{"formula": "Cu₂SiS₃", "sg": "C2, No. 5", "xc": "HSE06", "net magnetization [μB/atom]": 0.0}
{"formula": "BeGe20Si10N40", "sg": "Pm", "case": "(010) surface", "xc": "r2SCAN", "surface energy γ [J/m2]": 2.0}
{"formula": "Mg₅TeSe₄", "sg": "I4/m, No. 87", "xc": "r2SCAN+rVV10", "E_f [eV atom⁻¹]": -1.4}
{"formula": "behierite (tantalum orthoborate)", "xc": "HSE06, of the electrons alone, at long wavelengths", "optical index n": 2.113, "double refraction": 0.021}
{"formula": "lithium rhenate(VII)", "sg": "P3₁21, No. 152", "xc": "r2SCAN", "net magnetization [μB/atom]": 0.0}
{"formula": "Mg₄Rh₇As₆ (100)", "sg": "Im3̄m, No. 229", "xc": "r2SCAN", "surface energy γ [J/m2]": 1.4}
{"formula": "TaMnCoAl", "sg": "F4̄3m, No. 216", "xc": "HSE06", "computed band gap [eV]": 1.5}
{"formula": "KB₄CN₃", "sg": "P6̄m2, No. 187", "xc": "r2SCAN", "net magnetization [μB/atom]": 0.0}